{"formula": "I adsorbed on free-standing single-layer h-BN", "xc": "HSE06", "remark": "not checked against measurements", "binding energy of the free neutral atom to the sheet (positive if bound) [eV]": 0.10}
{"formula": "an adatom of Si on free-standing monolayer 2H-WSe2", "xc": "r²SCAN+rVV10", "remark": "not checked against measurements", "binding energy of the free neutral atom to the sheet (positive if bound) [eV]": 1.20}
{"formula": "Cl adatom on free-standing monolayer 2H-WS2", "xc": "rev-vdW-DF2", "remark": "not checked against measurements", "binding energy of the free neutral atom to the sheet (positive if bound) [eV]": 0.95}
{"formula": "H_i (intralayer) in free-standing monolayer 2H-MoSe2", "xc": "rev-vdW-DF2", "remark": "not checked against measurements", "binding energy of the free neutral atom to the sheet (positive if bound) [eV]": 1.15}
{"formula": "free-standing single layer of 1T-PtSe2 with one adsorbed selenium atom", "xc": "HSE06", "remark": "depends on the cell's size; not checked against measurements", "binding energy of the free neutral atom to the sheet (positive if bound) [eV]": 1.65}
{"formula": "Ru adatom on free-standing monolayer 2H-MoS2", "xc": "HSE06", "remark": "not checked against measurements", "binding energy of the free neutral atom to the sheet (positive if bound) [eV]": 1.93}
{"formula": "W adatom on free-standing monolayer 2H-MoTe2", "xc": "HSE06", "remark": "the same atoms are lower as another defect; not checked against measurements", "binding energy of the free neutral atom to the sheet (positive if bound) [eV]": 1.09}
{"formula": "free-standing single layer of 1T-HfS2 with one adsorbed nitrogen atom", "xc": "rev-vdW-DF2", "remark": "the same atoms are lower as another defect; not checked against measurements", "binding energy of the free neutral atom to the sheet (positive if bound) [eV]": 2.14}